DFT results

[r2SCAN] spinel Al2Se4Zn: compression modulus = 76 GPa; vs observed: Al2Se4Zn (defect chalcopyrite, I-4): bulk modulus 43.7 GPa (second-order Birch-Murnaghan fit, high-pressure X-ray diffraction)
[r2SCAN] HfZr2TiN4 (hafnium zirconium titanium nitride) (P4mm): N(E) within ~0.4 eV of EF = 0.367 states/eV per atom